Relaxed structures from a DFT study of Al on Ga's site near the interface of amorphous Al2O3 on amorphous InGaZnO4

They can include metastable forms and reference structures, such as a clean host or a free molecule. Learned potentials proposed many of the starting structures, and made any amorphous part.

A periodic cell (Al53Ga19In20O158Zn20, charge +1, net moment 1 μB), relaxed in r2SCAN:
270
Lattice="11 0 0 0 11 0 0 0 25.6374" pbc="T T T"
Al 8.273 3.716 0.07
O 7.582 9.427 0.198
O 0.289 9.878 0.227
In 2.601 3.942 0.483
Zn 3.516 0.528 0.691
O 5.736 7.168 0.677
Zn 6.757 0.034 0.774
In 9.422 9.06 1.042
O 8.961 5.16 1.101
Ga 5.705 5.275 1.089
In 3.606 7.505 1.079
O 1.411 7.689 1.121
O 5.799 3.2 1.167
In 10.991 6.114 1.192
O 3.85 5.377 1.308
O 9.09 3.019 1.544
O 3.002 2.186 1.647
Zn 0.052 2.863 1.59
O 3.342 9.786 1.589
O 0.23 0.952 1.68
Zn 1.47 9.595 1.832
O 0.915 4.445 2.197
O 5.71 0.26 2.384
O 9.64 7.458 2.504
O 8.762 10.533 2.467
Ga 5.825 2.099 2.576
O 6.401 5.525 2.871
Zn 8.421 5.797 3.003
Ga 10.337 0.237 3.108
O 4.304 7.678 3.097
Ga 2.848 2.014 3.46
Zn 8.906 2.865 3.527
O 0.384 9.68 3.47
In 4.246 9.856 3.511
O 7.269 1.983 3.687
O 1.062 6.692 3.672
O 4.618 2.643 3.897
Zn 4.999 4.672 3.999
Ga 1.338 4.852 3.984
Ga 10.724 7.925 3.959
O 2.853 0.33 4.129
In 7.375 10.887 4.166
O 9.358 4.547 4.257
Zn 2.879 7.092 4.279
In 6.027 7.308 4.319
O 1.633 2.992 4.387
O 10.114 1.449 4.467
O 6.013 9.372 4.48
O 3.209 5.163 4.565
O 7.926 6.869 5.007
Zn 1.571 10.152 5.04
O 2.944 8.812 5.128
O 6.194 4.173 5.518
O 8.776 10.066 5.509
Ga 5.634 2.408 5.572
Zn 0.116 2.951 5.685
O 10.64 8.097 5.748
O 6.562 0.901 5.921
O 0.839 4.918 5.895
In 8.289 4.955 5.989
O 5.034 6.802 6.133
In 2.761 4.059 6.41
In 9.759 0.56 6.524
O 4.07 2.314 6.601
In 8.67 8.23 6.62
O 0.819 10.745 6.729
Zn 0.281 6.538 6.761
In 3.867 8.29 6.948
O 9.654 2.657 6.986
Zn 2.674 0.92 7.133
O 1.446 2.542 7.205
O 4.122 10.395 7.312
Zn 5.639 5.407 7.409
O 9.4 6.285 7.396
O 1.729 7.686 7.614
In 6.333 10.821 7.666
O 7.399 4.449 7.813
O 7.011 8.803 7.785
Ga 0.798 9.298 7.918
O 3.988 4.505 8.03
O 8.407 0.421 8.164
In 8.054 2.565 8.524
O 6.04 1.884 8.625
Ga 4.371 2.715 8.578
O 10.091 9.029 8.599
In 0.226 3.066 8.84
Zn 8.517 5.527 9.046
O 3.298 1.167 9.119
O 4.176 8.322 9.053
Ga 3.855 10.216 9.228
O 5.913 6.118 9.288
O 1.933 9.766 9.357
O 10.924 1.097 9.479
O 9.417 3.815 9.648
Zn 2.242 7.591 9.587
In 6.295 8.156 9.665
O 5.682 10.395 9.8
O 1.69 3.911 10.02
In 9.325 10.957 10.037
Zn 1.615 0.523 10.117
Ga 9.977 7.91 10.137
O 8.305 7.083 10.229
O 4.525 3.42 10.392
Ga 4.69 5.287 10.367
O 0.474 6.923 10.373
Zn 6.079 1.27 10.548
O 8.029 1.541 10.585
O 3.195 6.408 10.773
Ga 2.869 3.015 11.212
O 9.756 9.378 11.302
In 1.197 5.337 11.614
O 2.159 1.406 11.69
In 9.165 2.861 11.747
O 3.391 9.367 11.805
O 5.434 5.933 12.031
Zn 7.528 6.3 11.981
Ga 4.227 7.515 11.972
O 5.902 8.489 11.954
O 5.201 1.226 12.232
O 10.949 3.677 12.26
O 8.114 4.556 12.401
Zn 5 10.33 12.395
O 2.832 4.242 12.551
O 10.099 1.052 12.724
Ga 0.917 1.27 13.025
Ga 9.804 8.958 13.114
O 8.312 7.765 13.218
Ga 2.292 9.122 13.301
Zn 4.351 4.901 13.443
O 0.55 8.282 13.406
O 3.259 7.368 13.502
Ga 5.929 2.042 13.673
O 7.787 2.19 13.74
O 0.585 5.619 13.651
Ga 6.699 8.447 13.768
O 1.53 10.756 13.879
O 5.873 3.843 14.019
Al 0.058 3.998 14.055
Al 7.746 4.072 14.058
O 6.255 10.202 14.055
O 0.97 2.504 14.338
Al 0.657 6.998 14.65
O 9.503 9.946 14.615
In 9.31 1.076 14.776
O 9.435 3.801 14.842
O 7.474 5.595 15.038
O 3.134 9.258 15.089
O 5.745 7.625 15.22
O 4.135 5.715 15.341
Al 3.657 7.53 15.318
O 5.321 1.46 15.363
O 10.224 7.253 15.625
Al 1.955 10.46 15.61
O 1.988 6.795 15.744
Al 6.187 10.942 15.659
O 3.078 3.414 15.819
Al 5.836 5.711 15.827
Al 8.659 6.504 16.044
Al 1.417 2.526 16.078
O 0.673 4.271 16.091
Al 2.461 5.064 16.077
Al 9.848 8.991 16.096
O 7.825 0.327 16.216
O 2.261 1.003 16.302
Al 4.607 2.778 16.394
O 8.196 8.256 16.36
O 0.503 9.679 16.357
O 10.538 1.874 16.479
Al 9.83 3.581 16.665
O 5.753 4.118 16.77
O 5.548 9.769 16.799
Al 6.525 8.234 16.932
O 8.078 2.818 17.247
O 8.936 5.154 17.193
O 3.979 7.684 17.294
O 6.652 6.408 17.371
Al 7.287 4.336 17.618
O 2.759 10.185 17.726
Al 7.905 1.16 17.77
O 4.31 1.948 17.913
O 2.537 5.22 17.852
Al 4.213 9.327 17.855
Al 2.655 1.062 18.136
O 1.553 2.58 18.062
Al 1.018 9.596 18.064
Al 2.752 6.885 18.325
O 10.329 3.516 18.497
O 10.189 9.097 18.503
Al 10.892 1.79 18.629
Al 1.167 4.309 18.626
O 1.391 7.959 18.551
O 6.494 0.546 18.663
O 6.757 8.52 18.721
O 0.874 0.205 18.836
O 9.325 0.813 18.756
O 0.132 5.748 18.894
Al 7.223 6.803 19.14
Al 9.468 5.049 19.214
Al 10.713 7.445 19.248
O 7.47 4.764 19.329
O 8.96 6.844 19.331
Al 5.123 1.529 19.453
Al 9.493 10.29 19.63
O 4.58 9.374 19.652
Al 6.403 9.992 19.794
O 3.384 0.901 19.888
O 3.484 6.748 19.94
O 1.893 4.243 20.337
O 5.979 2.849 20.418
O 5.98 6.424 20.369
O 0.452 1.912 20.453
O 8.016 10.164 20.515
Al 0.967 0.198 20.719
Al 4.858 7.784 20.741
Al 6.175 4.662 20.775
O 5.628 0.391 20.924
O 9.771 4.685 20.94
O 2.083 9.772 20.859
Al 2.967 5.476 21.047
O 0.139 7.491 20.97
Al 3.762 10.484 20.951
O 10.454 10.34 21.068
Al 1.298 3.008 21.47
O 6.197 8.811 21.499
Al 6.588 1.753 21.745
O 4.395 4.582 21.651
Al 0.071 5.79 21.774
Al 1.681 8.162 21.757
O 3.625 8.24 22.009
O 1.842 6.278 22.143
Al 7.629 9.584 22.129
O 8.254 2.303 22.273
O 7.2 4.823 22.3
Al 8.902 4.163 22.414
O 0.989 0.445 22.549
O 2.691 2.442 22.493
O 0.441 3.978 22.634
O 3.879 10.934 22.766
Al 4.145 3.351 22.903
Al 10.624 10.194 22.852
O 9.832 5.99 23.036
O 9.081 9.046 22.982
O 7.112 0.087 23.117
O 5.604 2.343 23.122
Al 2.462 0.845 23.31
O 0.776 8.819 23.275
O 5.068 6.458 23.644
Al 4.159 7.911 23.631
Al 6.604 5.731 23.704
Al 5.372 10.834 23.725
Al 8.443 1.332 23.778
Al 9.309 7.449 23.759
O 9.937 0.432 24.164
O 9.293 3.747 24.218
O 7.617 7.124 24.201
O 5.38 9.129 24.247
Al 0.078 3.938 24.321
O 4.075 3.453 24.673
O 2.852 8.039 24.77
O 2.131 0.53 24.973
Al 5.71 2.613 25.034
Al 1.065 8.362 25.007
O 6.729 4.599 25.111
O 5.222 0.779 25.246
O 7.539 2.024 25.167
O 1.012 5.113 25.236
Al 6.56 8.168 25.169
O 0.518 2.537 25.293
O 10.268 7.615 25.256
Al 0.389 0.712 25.454

A periodic cell (Al53Ga19In20O158Zn20, charge +2), relaxed in r2SCAN:
270
Lattice="11 0 0 0 11 0 0 0 25.6374" pbc="T T T"
Al 8.311 3.729 0.146
O 7.581 9.467 0.212
O 0.287 9.891 0.238
In 2.585 3.943 0.495
Zn 3.534 0.529 0.689
O 5.725 7.169 0.679
Zn 6.893 0.182 0.755
O 8.955 5.234 1.052
Ga 5.701 5.275 1.088
In 3.59 7.497 1.091
O 1.398 7.692 1.135
In 9.415 9.078 1.051
O 5.81 3.213 1.18
In 10.951 6.119 1.164
O 3.846 5.372 1.332
O 3.04 2.189 1.649
O 9.058 2.849 1.552
Zn 10.994 2.874 1.598
O 3.34 9.798 1.604
O 0.317 0.959 1.711
Zn 1.464 9.607 1.845
O 0.9 4.453 2.192
O 5.783 0.282 2.389
O 8.755 10.607 2.445
O 9.619 7.5 2.518
Ga 5.79 2.121 2.589
O 6.39 5.534 2.881
Zn 8.422 5.776 2.908
Ga 10.341 0.273 3.095
O 4.291 7.681 3.107
Ga 2.826 2.017 3.452
Zn 8.859 2.862 3.481
O 0.368 9.701 3.483
In 4.249 9.867 3.511
O 1.032 6.702 3.707
O 7.172 2.085 3.809
O 4.582 2.681 3.905
Zn 4.96 4.696 3.977
Ga 1.314 4.859 3.981
Ga 10.7 7.949 3.969
In 7.351 10.916 4.144
O 2.873 0.349 4.162
O 9.323 4.552 4.222
Zn 2.85 7.111 4.274
In 6.026 7.316 4.309
O 1.62 3 4.384
O 10.086 1.472 4.466
O 6.006 9.38 4.486
O 3.183 5.184 4.581
O 7.915 6.895 5.028
Zn 1.566 10.17 5.033
O 2.931 8.824 5.133
Ga 5.671 2.421 5.526
O 8.758 10.066 5.471
O 6.143 4.231 5.557
Zn 0.118 2.941 5.677
O 10.629 8.116 5.77
O 6.549 0.894 5.938
O 0.821 4.907 5.907
In 8.292 4.987 5.956
O 5.035 6.814 6.139
In 2.766 4.064 6.409
In 9.741 0.557 6.481
O 4.103 2.339 6.607
In 8.648 8.245 6.602
Zn 0.272 6.538 6.746
O 0.802 10.756 6.725
In 3.852 8.287 6.943
O 9.687 2.645 7.014
Zn 2.698 0.925 7.107
O 1.47 2.538 7.204
Zn 5.647 5.375 7.35
O 4.111 10.387 7.321
O 9.39 6.292 7.397
O 1.717 7.687 7.613
In 6.317 10.816 7.664
O 7.416 4.438 7.788
O 7.011 8.81 7.796
Ga 0.782 9.3 7.893
O 8.402 0.415 8.133
O 3.988 4.518 8.066
In 8.057 2.546 8.517
O 6.046 1.877 8.645
Ga 4.375 2.696 8.566
O 10.081 9.045 8.611
In 0.208 3.056 8.81
Zn 8.518 5.514 9.027
O 3.291 1.159 9.12
O 4.16 8.31 9.064
O 5.906 6.107 9.237
Ga 3.838 10.212 9.233
O 1.915 9.761 9.351
O 10.908 1.121 9.537
Zn 2.22 7.611 9.581
O 9.399 3.806 9.656
In 6.288 8.15 9.654
O 5.667 10.378 9.807
O 1.65 3.899 10.039
In 9.326 10.913 9.977
Zn 1.606 0.521 10.11
Ga 9.959 7.904 10.13
O 8.291 7.063 10.221
Ga 4.632 5.269 10.256
O 4.503 3.406 10.386
O 0.461 6.923 10.361
Zn 6.085 1.249 10.547
O 8.037 1.494 10.581
O 3.165 6.393 10.751
Ga 2.857 3 11.195
O 9.739 9.366 11.297
In 1.181 5.351 11.599
O 2.155 1.398 11.694
In 9.159 2.811 11.74
O 3.395 9.352 11.797
Ga 4.22 7.501 11.942
O 5.905 8.447 11.948
O 5.417 5.888 11.959
Zn 7.521 6.289 11.964
O 5.205 1.209 12.227
O 10.897 3.721 12.278
O 8.132 4.551 12.396
Zn 5.011 10.31 12.383
O 2.832 4.244 12.542
O 10.121 1.068 12.76
Ga 0.941 1.24 13.049
Ga 9.804 8.938 13.101
O 8.312 7.741 13.213
Ga 2.305 9.115 13.301
Zn 4.369 4.91 13.405
O 0.56 8.28 13.394
O 3.28 7.346 13.487
O 0.605 5.623 13.637
Ga 5.937 2.032 13.657
O 7.795 2.191 13.733
Ga 6.706 8.435 13.769
O 1.549 10.741 13.902
O 5.885 3.846 13.972
O 6.261 10.19 14.047
Al 0.068 4.016 14.09
Al 7.762 4.069 14.062
O 1.02 2.532 14.306
Al 0.672 7.002 14.641
O 9.501 9.93 14.599
In 9.306 1.058 14.779
O 9.436 3.815 14.845
O 7.475 5.588 15.035
O 3.15 9.24 15.078
O 5.752 7.617 15.222
O 4.149 5.701 15.323
Al 3.675 7.518 15.31
O 5.333 1.463 15.35
O 10.234 7.242 15.61
Al 1.98 10.438 15.639
O 2.003 6.79 15.732
Al 6.189 10.934 15.653
O 3.088 3.412 15.822
Al 5.842 5.714 15.834
Al 8.671 6.493 16.035
Al 1.428 2.526 16.068
O 0.679 4.274 16.056
Al 2.471 5.061 16.072
Al 9.855 8.979 16.075
O 7.828 0.322 16.213
O 2.267 1.003 16.297
O 10.548 1.881 16.438
Al 4.614 2.768 16.396
O 8.208 8.242 16.359
O 0.502 9.667 16.36
Al 9.825 3.575 16.666
O 5.768 4.107 16.752
O 5.554 9.762 16.796
Al 6.539 8.232 16.938
O 8.09 2.814 17.246
O 8.945 5.155 17.196
O 3.986 7.673 17.291
O 6.655 6.401 17.377
Al 7.293 4.333 17.62
O 2.757 10.168 17.693
Al 7.912 1.155 17.771
O 2.526 5.219 17.848
O 4.317 1.939 17.91
Al 4.219 9.319 17.855
Al 2.66 1.057 18.134
O 1.554 2.579 18.055
Al 1.013 9.588 18.07
Al 2.76 6.882 18.326
O 10.336 3.512 18.494
O 10.197 9.093 18.526
Al 1.181 4.297 18.645
O 1.389 7.946 18.551
O 6.503 0.542 18.662
O 9.343 0.81 18.747
Al 10.908 1.788 18.654
O 6.774 8.517 18.722
O 0.894 0.204 18.835
O 0.136 5.735 18.935
Al 7.223 6.798 19.148
Al 9.459 5.034 19.235
Al 10.713 7.443 19.249
O 7.479 4.759 19.331
O 8.968 6.836 19.346
Al 5.132 1.528 19.455
O 4.582 9.367 19.647
Al 9.497 10.294 19.643
Al 6.41 9.986 19.8
O 3.383 0.897 19.881
O 3.486 6.744 19.94
O 1.901 4.231 20.346
O 5.985 2.843 20.424
O 5.98 6.418 20.369
O 0.461 1.91 20.456
O 8.02 10.18 20.526
Al 0.988 0.192 20.724
Al 6.171 4.656 20.792
Al 4.861 7.78 20.751
O 5.62 0.387 20.917
O 2.104 9.767 20.861
O 9.758 4.676 20.962
Al 2.975 5.47 21.044
O 0.149 7.476 20.98
Al 3.784 10.495 20.955
O 10.474 10.329 21.07
Al 1.309 2.996 21.489
O 6.205 8.812 21.488
O 4.395 4.58 21.651
Al 6.583 1.741 21.764
Al 0.063 5.76 21.809
Al 1.705 8.18 21.78
O 3.631 8.22 22.024
O 1.832 6.28 22.127
Al 7.626 9.593 22.14
O 8.252 2.306 22.279
O 7.194 4.83 22.314
Al 8.877 4.144 22.439
O 1.004 0.452 22.544
O 2.702 2.444 22.504
O 0.449 3.983 22.64
O 3.892 10.933 22.771
Al 4.149 3.364 22.922
Al 10.63 10.206 22.864
O 9.085 9.05 22.98
O 7.104 0.101 23.113
O 5.61 2.364 23.131
O 9.818 5.989 23.052
Al 2.476 0.843 23.317
O 0.787 8.831 23.277
O 5.054 6.43 23.647
Al 6.603 5.733 23.73
Al 4.168 7.898 23.651
Al 8.459 1.353 23.794
Al 9.293 7.456 23.773
Al 5.373 10.832 23.757
O 9.951 0.444 24.166
O 9.292 3.708 24.237
O 7.601 7.143 24.213
Al 0.078 3.931 24.333
O 5.383 9.122 24.252
O 4.074 3.469 24.688
O 2.848 8.034 24.778
O 2.141 0.524 24.975
Al 5.714 2.634 25.043
Al 1.061 8.371 25.02
O 6.738 4.579 25.118
O 7.532 1.987 25.195
O 1.01 5.123 25.225
O 10.272 7.642 25.247
Al 6.566 8.197 25.205
O 5.219 0.797 25.255
O 0.541 2.544 25.311
Al 0.413 0.721 25.478

A periodic cell (Al53Ga19In20O158Zn20, charge +2), relaxed in r2SCAN:
270
Lattice="11 0 0 0 11 0 0 0 25.6374" pbc="T T T"
Al 8.286 3.74 0.222
O 7.581 9.478 0.225
O 0.291 9.906 0.249
In 2.584 3.944 0.501
Zn 6.927 0.226 0.713
Zn 3.557 0.53 0.693
O 5.725 7.176 0.682
O 8.967 5.245 1.043
Ga 5.701 5.288 1.089
In 3.589 7.503 1.093
O 1.398 7.704 1.141
In 9.418 9.09 1.053
O 5.846 3.233 1.181
In 10.953 6.133 1.164
O 3.846 5.377 1.338
O 9.064 2.821 1.576
Zn 10.993 2.888 1.629
O 3.347 9.802 1.609
O 0.354 0.975 1.735
O 3.076 2.195 1.655
Zn 1.472 9.613 1.854
O 0.912 4.469 2.191
O 5.809 0.294 2.372
O 9.627 7.508 2.521
O 8.777 10.616 2.452
Ga 5.791 2.128 2.585
O 6.399 5.545 2.883
Zn 8.433 5.785 2.905
Ga 10.359 0.283 3.103
O 4.298 7.686 3.109
Ga 2.835 2.023 3.452
Zn 8.859 2.866 3.501
O 0.381 9.708 3.494
In 4.263 9.874 3.508
O 1.04 6.711 3.718
O 7.164 2.101 3.823
O 4.589 2.693 3.906
Zn 4.967 4.705 3.977
Ga 1.324 4.868 3.983
Ga 10.707 7.958 3.974
In 7.36 10.924 4.135
O 2.891 0.357 4.17
O 9.331 4.562 4.223
Zn 2.86 7.119 4.278
In 6.035 7.324 4.309
O 1.622 3.006 4.375
O 10.094 1.479 4.477
O 6.018 9.387 4.48
O 3.191 5.19 4.587
O 7.922 6.905 5.034
Zn 1.583 10.179 5.037
O 2.945 8.831 5.135
Ga 5.687 2.426 5.52
O 8.762 10.071 5.471
O 6.149 4.243 5.562
Zn 0.13 2.943 5.679
O 10.635 8.122 5.776
O 6.557 0.896 5.939
O 0.83 4.909 5.911
In 8.302 4.999 5.957
O 5.043 6.821 6.141
In 2.776 4.072 6.413
In 9.748 0.56 6.484
O 4.117 2.349 6.609
In 8.653 8.253 6.606
Zn 0.279 6.542 6.745
O 0.81 10.761 6.726
In 3.859 8.291 6.946
O 9.699 2.649 7.02
Zn 2.711 0.931 7.104
O 1.482 2.542 7.203
Zn 5.656 5.379 7.348
O 4.117 10.392 7.323
O 9.398 6.297 7.402
O 1.725 7.691 7.611
In 6.323 10.821 7.665
O 7.424 4.442 7.787
O 7.015 8.815 7.8
Ga 0.788 9.302 7.888
O 8.408 0.419 8.133
O 3.996 4.526 8.074
In 8.064 2.549 8.517
O 6.054 1.881 8.649
Ga 4.383 2.699 8.568
O 10.085 9.048 8.606
In 0.214 3.057 8.808
Zn 8.525 5.516 9.029
O 3.297 1.163 9.122
O 4.164 8.315 9.068
O 5.91 6.111 9.234
Ga 3.843 10.218 9.234
O 1.919 9.763 9.35
O 10.914 1.123 9.537
Zn 2.221 7.62 9.582
O 9.404 3.809 9.658
In 6.291 8.155 9.656
O 5.671 10.383 9.809
O 1.653 3.898 10.042
In 9.331 10.917 9.976
Zn 1.61 0.522 10.111
Ga 9.962 7.906 10.123
Ga 4.628 5.272 10.244
O 8.294 7.066 10.22
O 4.506 3.408 10.388
O 0.463 6.925 10.357
Zn 6.09 1.251 10.551
O 8.041 1.495 10.582
O 3.164 6.396 10.748
Ga 2.861 2.999 11.198
O 9.742 9.367 11.291
In 1.185 5.354 11.596
O 2.159 1.397 11.697
In 9.161 2.813 11.74
O 3.393 9.356 11.802
Ga 4.219 7.505 11.941
O 5.904 8.45 11.948
O 5.417 5.89 11.953
Zn 7.516 6.292 11.961
O 5.206 1.213 12.23
O 10.896 3.727 12.279
O 8.134 4.555 12.393
Zn 5.008 10.314 12.388
O 2.834 4.247 12.543
O 10.127 1.076 12.76
Ga 0.947 1.237 13.054
Ga 9.803 8.935 13.092
O 8.308 7.743 13.207
Ga 2.304 9.118 13.308
Zn 4.372 4.917 13.403
O 0.56 8.281 13.393
O 3.282 7.346 13.487
O 0.606 5.627 13.631
Ga 5.936 2.035 13.662
O 7.795 2.196 13.731
Ga 6.704 8.438 13.77
O 1.548 10.742 13.915
O 5.887 3.852 13.968
O 6.257 10.193 14.05
Al 0.071 4.021 14.092
Al 7.764 4.074 14.06
O 1.03 2.539 14.301
Al 0.668 7.002 14.639
O 9.496 9.934 14.583
In 9.303 1.06 14.777
O 9.437 3.821 14.841
O 7.475 5.591 15.034
O 3.145 9.237 15.082
O 5.751 7.617 15.222
O 4.148 5.701 15.323
Al 3.674 7.517 15.312
O 5.335 1.467 15.355
O 10.226 7.243 15.601
O 2 6.79 15.729
Al 1.981 10.436 15.657
Al 6.188 10.936 15.658
O 3.089 3.413 15.828
Al 5.842 5.714 15.834
O 0.68 4.278 16.047
Al 8.664 6.497 16.04
Al 1.428 2.53 16.068
Al 2.471 5.062 16.073
Al 9.848 8.982 16.055
O 7.83 0.32 16.211
O 2.267 1.008 16.301
O 10.549 1.885 16.422
Al 4.612 2.767 16.407
O 8.206 8.25 16.356
O 0.488 9.669 16.367
Al 9.823 3.575 16.662
O 5.767 4.107 16.753
O 5.547 9.762 16.795
Al 6.536 8.234 16.939
O 8.092 2.814 17.236
O 8.945 5.155 17.195
O 3.979 7.67 17.29
O 6.66 6.402 17.373
Al 7.293 4.329 17.62
O 2.746 10.167 17.683
Al 7.912 1.155 17.771
O 2.523 5.221 17.849
O 4.317 1.943 17.923
Al 4.21 9.316 17.853
Al 2.655 1.063 18.141
O 1.549 2.586 18.055
Al 0.999 9.591 18.079
Al 2.752 6.885 18.331
O 10.335 3.518 18.491
O 1.386 7.952 18.562
O 10.2 9.102 18.559
O 6.504 0.544 18.653
O 9.345 0.818 18.747
Al 10.908 1.795 18.666
Al 1.177 4.304 18.65
O 6.767 8.514 18.72
O 0.894 0.212 18.837
O 0.135 5.747 18.922
Al 9.46 5.045 19.216
Al 7.215 6.797 19.151
O 7.481 4.751 19.331
O 8.961 6.841 19.339
Al 10.708 7.451 19.264
Al 5.138 1.53 19.471
O 4.568 9.357 19.641
Al 9.492 10.309 19.659
Al 6.4 9.982 19.799
O 3.356 0.907 19.886
O 3.474 6.744 19.945
O 1.888 4.241 20.356
O 5.968 6.402 20.361
O 0.458 1.918 20.459
O 6.004 2.818 20.462
O 8.009 10.193 20.526
Al 0.995 0.199 20.727
Al 4.858 7.776 20.75
Al 6.17 4.637 20.797
O 5.585 0.369 20.89
O 9.769 4.71 20.947
O 2.101 9.767 20.867
Al 3.785 10.504 20.95
O 0.132 7.475 21.002
Al 2.969 5.475 21.053
O 10.47 10.354 21.085
Al 1.308 2.997 21.496
O 6.209 8.798 21.475
O 4.391 4.584 21.649
Al 6.608 1.675 21.825
Al 0.057 5.765 21.822
Al 1.699 8.189 21.791
O 3.627 8.209 22.03
O 1.821 6.278 22.143
Al 7.606 9.626 22.15
O 8.28 2.349 22.269
O 7.2 4.856 22.315
Al 8.881 4.186 22.406
O 1.011 0.473 22.545
O 2.703 2.464 22.52
O 0.418 3.967 22.646
O 3.887 10.937 22.77
Al 4.158 3.378 22.93
Al 10.622 10.24 22.878
O 7.019 0.12 23.037
O 9.076 9.076 22.997
O 5.626 2.403 23.144
O 9.793 5.942 23.093
Al 2.484 0.854 23.321
O 0.78 8.852 23.283
Al 6.602 5.747 23.734
O 5.042 6.42 23.66
Al 4.164 7.894 23.657
Al 9.287 7.463 23.772
Al 5.368 10.825 23.756
Al 8.684 1.687 23.88
O 10.001 0.523 24.197
O 7.595 7.161 24.212
O 9.3 3.559 24.257
Al 0.097 3.93 24.347
O 5.373 9.118 24.263
O 4.078 3.482 24.7
O 2.842 8.037 24.781
O 2.159 0.528 24.981
Al 5.716 2.636 25.037
Al 1.06 8.387 25.023
O 6.762 4.601 25.122
O 5.22 0.806 25.249
O 7.532 2.001 25.223
O 1.006 5.144 25.22
O 10.274 7.654 25.242
Al 6.568 8.212 25.215
O 0.593 2.57 25.346
Al 0.448 0.737 25.506
